Calculated properties

SnSSe (space group P6₃mc), 2D sheet, 2-layer-thick film by PBE+D3(BJ) => ⟨d_NN⟩ 2.639 angstrom, thickness between the outermost atoms 8.981 angstrom, mean spacing of neighbouring layers 5.904 angstrom
In₅GaSe₃Te₂S, 2D sheet by DFT (PBEsol) => ⟨d_NN⟩ 2.572 angstrom, thickness between the outermost atoms 5.434 angstrom, lattice parameter along the a axis 6.948 angstrom, b-axis length 12.11 angstrom, In–neighbour distance averaged over the 4 closest atoms 2.692 angstrom, Ga–neighbour distance averaged over the 4 closest atoms 2.568 angstrom
(110)-oriented TiGeSi surface (space group Fdd2), 6.4 Å thick by DFT (PBEsol) => ⟨d_NN⟩ 2.557 angstrom, geometric slab thickness excluding atomic radii 4.393 angstrom, shortest interatomic distance d_min 2.499 angstrom
(10-10)-oriented wurtzite aluminum arsenide surface (space group P6₃mc), 3.5 Å thick by DFT (PBE) => ⟨d_NN⟩ 2.424 angstrom, geometric slab thickness excluding atomic radii 1.764 angstrom, shortest interatomic distance d_min 2.424 angstrom
(10-11)-oriented tin diselenide surface (space group P6₂22), 10.1 Å thick by DFT (PBE) (remark: doubtful: the cells may differ in a second way, such as a distortion that only some of them made, so their differences needn't come from the stated change) => ⟨d_NN⟩ 2.538 angstrom, geometric slab thickness excluding atomic radii 7.730 angstrom
Zn2PI (space group R3m), (11-20) surface, 6.0 Å film by DFT (PBEsol) => ⟨d_NN⟩ 2.350 angstrom, geometric slab thickness excluding atomic radii 4.456 angstrom, shortest interatomic distance d_min 2.230 angstrom
(001)-oriented rock-salt scandium nitride surface (space group Fm-3m), 11.2 Å thick by DFT (PBEsol) => ⟨d_NN⟩ 2.186 angstrom, geometric slab thickness excluding atomic radii 8.834 angstrom, shortest interatomic distance d_min 2.164 angstrom
TiNbGe4 (space group F222), (110) surface, 4.3 Å film by DFT (PBEsol) => ⟨d_NN⟩ 2.590 angstrom, geometric slab thickness excluding atomic radii 3.713 angstrom, shortest interatomic distance d_min 2.550 angstrom
MnFeNi2 (space group Pmmm), (110) surface, 4.2 Å film by DFT (PBE) => ⟨d_NN⟩ 2.384 angstrom, geometric slab thickness excluding atomic radii 2.463 angstrom, shortest interatomic distance d_min 2.348 angstrom
(11-20)-oriented tellurium trioxide surface (space group R-3c), 7.6 Å thick by DFT (PBE) => ⟨d_NN⟩ 1.903 angstrom, geometric slab thickness excluding atomic radii 8.008 angstrom, shortest interatomic distance d_min 1.798 angstrom
(0001)-oriented WPb₂ surface (space group P6₂22), 5.1 Å thick by DFT (PBE) => ⟨d_NN⟩ 2.801 angstrom, geometric slab thickness excluding atomic radii 3.265 angstrom, shortest interatomic distance d_min 2.801 angstrom
(11-20)-oriented Ti₂CN surface (space group R-3m), 9.0 Å thick by r2SCAN meta-GGA => ⟨d_NN⟩ 2.051 angstrom, geometric slab thickness excluding atomic radii 7.613 angstrom, shortest interatomic distance d_min 1.994 angstrom
(100)-oriented NbW₂ surface (space group I4/mmm), 8.0 Å thick by DFT (PBE) => ⟨d_NN⟩ 2.669 angstrom, geometric slab thickness excluding atomic radii 6.550 angstrom, shortest interatomic distance d_min 2.552 angstrom
(111)-oriented nickel surface, 6.0 Å thick by DFT (PBEsol) => ⟨d_NN⟩ 2.424 angstrom, geometric slab thickness excluding atomic radii 3.940 angstrom, shortest interatomic distance d_min 2.424 angstrom
barium chloride, (10-10)-oriented film, ~14 Å thick, outermost Cl replaced by I by DFT (PBEsol) => ⟨d_NN⟩ 3.088 angstrom, thickness between the outermost atoms 13.65 angstrom, substituent–host nearest-neighbor distance in the film 3.323 angstrom
ordered HfS₀.₅Se₁.₅ (space group Pm), 2D sheet, 3-layer-thick film by r²SCAN+D3(BJ) => ⟨d_NN⟩ 2.598 angstrom, thickness between the outermost atoms 15.48 angstrom, mean spacing of neighbouring layers 6.161 angstrom